DFT results

HSE06 on r2SCAN geometries predicts that an O atom (bonded to 3 In; 2.93 Å from the defect) at an O vacancy (charge 0; the missing O was bonded to 3 In; nearest metals In at 1.6 Å, In at 2.0 Å, In at 2.4 Å, Zn at 3.1 Å and In at 3.5 Å) in amorphous In-Zn mixed oxide with a molar In-to-Zn ratio of 2:1 (remark: such values missed their lab check; a learned potential made the glass) has a ¹⁷O quadrupole coupling C_Q (eQV_zz/h) of -3.10 MHz.
r2SCAN on HSE06 geometries gives Mn on Ga's site next to P on N's site in wurtzite GaN (P63mc) (charge +2, spin 1, about C3v symmetry, nucleus: P with 1 Mn at 2.16 Å and 3 Ga at 2.27 Å, part of the defect, 2.16 Å from the atom with the most spin) an atomic spin population (Voronoi partitioning) of -0.053 electrons.
PBE0-D3(BJ)/SMD//B3LYP-D4 predicts that the aqueous cleavage of the Ge-Ge bond of Ge(OH)2-Ge on an edge of a ten-atom cage cut from germanium and capped with H, as on a (100) face (a cluster model of germanium) by HF2⁻ (3 additional explicit water molecules, 1 M etchant, associative mechanism) (remark: this method missed its lab check; ωB97M-V's barriers for Ge and SiGe are far above those from measured etch rates) has an overall free-energy barrier ΔG‡ (25 °C, largest climb from the reactants or any earlier minimum) of 113.1 kJ/mol and a log10(k_Eyring/s⁻¹) per bond at 25 °C with 1 mol/L etchant of -7.0.
r2SCAN-D4//rev-vdW-DF2 predicts that solid Tm(C2H12B2N)3(thf) (C2H12B2N has SMILES [BH3-][N+]([BH3-])(C)C) (molecular crystal, space group P21/c, 4 formula units per primitive cell) (remark: the same calculation in rev-vdW-DF2 missed its lab check on differences between like compounds; melting and decomposition are ignored; this method overstates metal-organics' vapor pressures, on average over tenfold) has a log10 vapour pressure (Pa) at 25 °C of -4.6, a log10 vapour pressure (Pa) at 200 °C of 3.6, a log10 vapour pressure (Pa) at 250 °C of 5.0, a log10 vapour pressure (Pa) at 300 °C of 6.1 and a sublimation point at 1 Torr of 427 K.